Computed values

Task: estimate the MN15 result for trigonal CrGaF6 (P-3) (remark: doubtful: it includes the strain energy of another functional's geometry).
Answer: energy relative to the R-3 ordering -0.370 meV atom⁻¹

Task: estimate the HSE06 hybrid DFT result for trigonal WTeO6 (P-3) (remark: doubtful: it includes the strain energy of another functional's geometry).
Answer: energy relative to the R-3 ordering 1.553 meV atom⁻¹

Q: What does DFT (PBEsol) give for GeIrF6 (P3) (remark: doubtful: the cells may differ in a second way, such as a distortion that only some of them made, so their differences needn't come from the stated change)?
A: The energy relative to the R-3 ordering is -53.83 meV atom⁻¹.

Q: What does BEEF-vdW give for trigonal CdHfF6 (P-3) (remark: doubtful: it includes the strain energy of another functional's geometry)?
A: The energy relative to the R-3 ordering is 147.7 meV atom⁻¹.

Task: estimate the B3LYP result for CdHfO3 (R32) (R3 order with 12% unlike pairs) (remark: doubtful: it includes the strain energy of another functional's geometry).
Answer: energy relative to the R-3 ordering 164.7 meV atom⁻¹

Task: estimate the HSE06 hybrid DFT result for trigonal CdSnBr6 (P-3) (remark: doubtful: it includes the strain energy of another functional's geometry).
Answer: energy relative to the R-3 ordering -11.49 meV atom⁻¹

Task: estimate the WC result for trigonal BiInF6 (P3) (remark: doubtful: it includes the strain energy of another functional's geometry).
Answer: energy relative to the R-3 ordering 1.785 meV atom⁻¹

Q: What does optB88-vdW give for HfCuF6 (P-3) (remark: doubtful: it includes the strain energy of another functional's geometry)?
A: The energy relative to the R-3 ordering is 89.70 meV atom⁻¹.

Task: estimate the SCAN+rVV10 result for trigonal InTlF6 (P-3) (remark: doubtful: it includes the strain energy of another functional's geometry).
Answer: energy relative to the R-3 ordering -2.262 meV atom⁻¹

Task: estimate the r2SCAN meta-GGA result for trigonal CuAlF6 (P3) (remark: doubtful).
Answer: energy relative to the R-3 ordering 33.51 meV atom⁻¹

Q: What does r2SCAN meta-GGA give for trigonal ZnIrBr6 (P3) (remark: doubtful: the cells may differ in a second way, such as a distortion that only some of them made, so their differences needn't come from the stated change)?
A: The energy relative to the R-3 ordering is -14.26 meV atom⁻¹.

Task: estimate the SevenNet-0 (machine-learned potential) result for CuSbF6 (P-3m1).
Answer: energy relative to the R-3 ordering 89.05 meV atom⁻¹

Task: estimate the DFT (PBEsol) result for rhombohedral CdIn2SiO6 (R3) (R3 ordered phase, 62% dissimilar pairs).
Answer: energy relative to the R-3 ordering -5.085 meV atom⁻¹